First-principles data

amorphous TiO2 with 4.1 OH per nm², tetrakis(dimethylamido)hafnium adsorbed on a full inhibitor layer of pyridine (bound by pyridine + H* → C5H6N*; 1.4 per nm²), 1.46 nm² cell
functional: transition-state theory on HSE06-D3(BJ)//r2SCAN+rVV10
remark: not checked against measurements; one patch of a glass that a learned potential made; the reference layer relaxed to a lower form; with estimated vibrations
Arrhenius activation energy of molecular desorption at 250 °C: 1.77 eV
decadic logarithm of the molecular desorption rate constant in s⁻¹ at 150 °C: 1.9
decadic logarithm of the molecular desorption rate constant in s⁻¹ at 250 °C: 6.0
decadic logarithm of the molecular desorption rate constant in s⁻¹ at 350 °C: 8.7

amorphous HfO2 with 6.7 OH per nm², tetrakis(dimethylamido)hafnium adsorbed, 1.19 nm² cell
functional: transition-state theory on ωB97M-V//r2SCAN+rVV10
remark: not checked against measurements; includes a rearrangement of the surface; one patch of a glass that a learned potential made
Arrhenius activation energy of molecular desorption at 250 °C: 2.11 eV
decadic logarithm of the molecular desorption rate constant in s⁻¹ at 150 °C: -1.6
decadic logarithm of the molecular desorption rate constant in s⁻¹ at 250 °C: 3.3
decadic logarithm of the molecular desorption rate constant in s⁻¹ at 350 °C: 6.5
decadic logarithm of the molecular desorption rate constant in s⁻¹ at 450 °C: 8.9